With PET-OMat-S (machine-learned potential), we obtain for tin at the hafnium position (Sn$_{Hf}$) in trigonal HfZrTiN$_3$ in P3m1 (sublattice concentration 1/4) a substitution energy of 6.4 eV.
Calculations on Sn substituting for Ga in Ga2Al3Sb5 in C2 (1 in 6) with r2SCAN (remark: doubtful) yield a substitution energy of 1.2 eV.
With PBE+D3(BJ), we obtain for phosphorus at the selenium position (P$_{Se}$) (next to 1 Bi and 2 Sb) in orthorhombic BiSbSe$_2$I$_2$ in Pmn2$_1$ (sublattice concentration 1/8) a substitution energy of 1.8 eV.
With PBE, we obtain for lead at the indium position (Pb$_{In}$) (next to 3 As and 1 P) in CuPt-ordered In$_2$PAs in R3m (sublattice concentration 1/14) (remark: doubtful) a substitution energy of 1.0 eV.
With r2SCAN, we obtain for arsenic at the silicon position (As$_{Si}$) (site 1 of 2) in rhombohedral Sr$_3$LaSi$_8$ in R32 (sublattice concentration 1/16) a substitution energy of -0.3 eV.
With r2SCAN, we obtain for indium at the lithium position (In$_{Li}$) in trigonal LiAuSn$_2$ in P$\bar{3}$m1 (sublattice concentration 1/9) (remark: doubtful) a substitution energy of 0.8 eV.
With r2SCAN, we obtain for P substituting for S (6-fold site) in CsFeS2 in Imm2 (1 in 16) a substitution energy of 2.3 eV.
Calculations on Ge substituting for B in GaAl2BP4 in Pmm2 (1 in 4) with rSCAN (remark: doubtful: it includes the strain energy of another functional's geometry) yield a substitution energy of -0.3 eV.
With PET-OMAD-S (machine-learned potential), we obtain for cadmium at the gold position (Cd$_{Au}$) (site 1 of 3) in monoclinic Au$_5$CuSn$_6$ in C2/m (sublattice concentration 1/15) a substitution energy of 0.6 eV.
Calculations on zinc at the aluminum position (Zn$_{Al}$) in trigonal Ag$_2$GaAlO$_4$ in P$\bar{3}$m1 (sublattice concentration 1/4) with PBE yield a substitution energy of 5.2 eV.
Calculations on Si substituting for In in InGaAlAs3 in P3m1 (1 in 4) with SevenNet-l3i5 (machine-learned potential) yield a substitution energy of 0.4 eV.
Calculations on carbon at the germanium position (C$_{Ge}$) in tetragonal SnSiGe$_2$ in P$\bar{4}$m2 (sublattice concentration 1/16) with PBEsol yield a substitution energy of 1.8 eV.
With r2SCAN+D3(BJ), we obtain for iodine at the tellurium position (I$_{Te}$) in rhombohedral BiSbSe$_2$Te in R3m (sublattice concentration 1/7) a substitution energy of 0.0 eV.
Calculations on chlorine at the tellurium position (Cl$_{Te}$) in trigonal palladium ditelluride (PdTe$_2$) in P$\bar{3}$m1 (+0.8% (0001) epitaxial strain, dopant fraction 1/18) with PBEsol yield a substitution energy of 0.1 eV.
With PBEsol, we obtain for germanium at the phosphorus position (Ge$_{P}$) in wurtzite aluminum phosphide in P6$_3$mc (sublattice concentration 1/18) a substitution energy of 2.4 eV.
With MACE-MPA-0 (machine-learned potential), we obtain for S substituting for Cl in Na3OCl in Pm-3m (1 in 8) a substitution energy of 1.1 eV.
Calculations on phosphorus at the carbon position (P$_{C}$) in hexagonal Ti$_3$C$_2$Si in P6$_3$/mmc (sublattice concentration 1/16) with PBEsol yield a substitution energy of 1.2 eV.
Calculations on chlorine at the oxygen position (Cl$_{O}$) in rocksalt strontium oxide (sublattice concentration 1/16) with LDA yield a substitution energy of 3.4 eV.
Calculations on B substituting for C (site 1 of 2) in graphite (C) in P63/mmc (1 in 36) with LDA (remark: doubtful: it includes the strain energy of another functional's geometry) yield a substitution energy of 1.2 eV.
Calculations on Ti substituting for Hf in HfAl3 in C2/m (1 in 8) with PBEsol yield a substitution energy of 0.1 eV.
With LDA, we obtain for C substituting for As in BAs in P63/mmc (1 in 24) a substitution energy of 0.6 eV.
Calculations on lutetium at the yttrium position (Lu$_{Y}$) in M'-yttrium tantalate (sublattice concentration 1/4) with PET-OMat-S (machine-learned potential) yield a substitution energy of -0.1 eV.
With PET-OMAD-S (machine-learned potential), we obtain for gallium at the silicon position (Ga$_{Si}$) in rhombohedral Ge$_3$Si$_3$N$_8$ in R$\bar{3}$m (sublattice concentration 1/6) a substitution energy of 3.6 eV.
With r2SCAN, we obtain for Mg substituting for Ag in AgSbTe2 in R-3m (1 in 7) a substitution energy of -1.3 eV.
With PET-OMAD-S (machine-learned potential), we obtain for bismuth at the germanium position (Bi$_{Ge}$) in rhombohedral GeSb$_2$Se$_2$Te$_2$ in R3m (sublattice concentration 1/4) (remark: doubtful: it includes the strain energy of another functional's geometry) a substitution energy of -0.3 eV.
With LAK, we obtain for antimony at the selenium position (Sb$_{Se}$) (next to 2 Hf and 1 Pt) in monoclinic HfPtS$_2$Se$_2$ in Pm (sublattice concentration 1/8) (remark: doubtful: it includes the strain energy of another functional's geometry) a substitution energy of 1.8 eV.
Calculations on strontium at the barium position (Sr$_{Ba}$) (site 2 of 2) in tetragonal Ba$_3$Hf$_2$SnO$_9$ in P4/mmm (sublattice concentration 1/6) with PW91 (remark: doubtful: it includes the strain energy of another functional's geometry) yield a substitution energy of 0.1 eV.
With PET-OMAD-S (machine-learned potential), we obtain for lead at the copper position (Pb$_{Cu}$) (site 1 of 2) in tetragonal Cu$_2$InGaSe$_4$ in I$\bar{4}$ (sublattice concentration 1/8) a substitution energy of 1.1 eV.
Calculations on phosphorus at the sulfur position (P$_{S}$) in trigonal Cd$_2$SSe in P3m1 (sublattice concentration 1/9) with PBEsol (remark: doubtful: it includes the strain energy of another functional's geometry) yield a substitution energy of 2.2 eV.
With LDA, we obtain for Zn substituting for Al (next to 9 Al and 3 Mo) in MoAl5 in P-1 (1 in 30) (remark: doubtful: it includes the strain energy of another functional's geometry) a substitution energy of 0.2 eV.
With r2SCAN+rVV10, we obtain for Si substituting for Al in ScGaAlInO6 in R3 (1 in 4) a substitution energy of 3.3 eV.
Calculations on nitrogen at the oxygen position (N$_{O}$) (site 5 of 7) in triclinic Na$_2$Mn$_3$O$_7$ in P$\bar{1}$ (sublattice concentration 1/14) with r2SCAN (remark: doubtful: it includes the strain energy of another functional's geometry) yield a substitution energy of 4.2 eV.